- monoclinic AlB3Sb2As2 [No. 6]: MACE-MPA-0 (machine-learned potential) speed of sound (longitudinal, polycrystalline) 5.163 km s⁻¹, polycrystalline transverse sound velocity 2.671 km s⁻¹, elastic Debye temperature θD 336.4 K
- tetragonal PdSi [No. 129], (001) facet, d_slab = 15.1 Å: PBEsol WF 4.26 eV
- MoSSe [P-3m1], sheet, 1 layer: optB88-vdW (remark: doubtful) ionization potential 6.25 eV
- monoclinic Sc3In2N5 [No. 12], Pb_In, 1 in every 6 substituted: PBEsol ΔE_sub 2.46 eV
- TaNbN2 [P-6m2], (11-20) surface, 7.4 Å film: PET-MAD-S 1.6 (machine-learned potential) E_surf 2.60 J/m2
- KAg3Se2 [C2/m], neutral Se vacancy (site 2 of 2), 36-atom cell, from the pure elements: MACE-MPA-0 (machine-learned potential) formation energy 1.71 eV
- romarchite (SnO), 2D form, 1-layer: LDA E_vac − E_CBM 2.78 eV; vs lab value: SnO (P4/nmm): electron affinity = 3.8 eV (printed film about 4 nm thick, UPS)
- FeCo2, (0001) surface slab, parent-cubic {111} orientation, with a thickness of about 12 Å: LDA electronic density of states near the Fermi level (within about 0.2 eV) 1.384 states/eV per atom, spin polarisation near the Fermi level -58.27 %, largest local magnetic moment (spin contribution) 2.346 μB
- tetradymite-type Sb2SeTe2, 2D form, 1-layer: PW91 E_vac − E_CBM 4.25 eV
- monoclinic Ga4Al2P5N [No. 5], Al_i^{0}, vs. pure elements, 36 atoms/cell: PBEsol formation energy 2.47 eV
- rhombohedral Cd2SSe [No. 166]: PBEsol electronic density of states near the Fermi level (within about 0.4 eV) 0.291 states/eV per atom
- tetragonal TlInSe2: PBE CBM effective mass 0.40 m_e
- ZrTiO4 [P2/c]: PBE lattice parameter a 5.520 Å, cell length b 5.536 Å, unit cell dimension c 5.834 Å, crystal density 4.277 g/cm³, average nearest-neighbour interatomic distance 1.964 Å, β (conventional cell) 117.8 deg; vs lab value: ZrTiO4 (orthorhombic, Pbcn): density = 5.15 g/cm³ (theoretical density from unit cell)
- monoclinic PdNiSi2 [No. 11], Ga_Si (8-fold site), Ga doping level: 25%: r²SCAN electronic density of states near the Fermi level (within about 0.4 eV) 0.248 states/eV per atom
- rhombohedral Ru2CoNiAl4 [No. 166], Mo_Ru, 1 in every 8 substituted: PBEsol ΔE_sub 2.33 eV
- In2GaSb2As [Cm], (010) surface, 4.5 Å film: HSE06+D3(BJ) E_vac − E_CBM 3.51 eV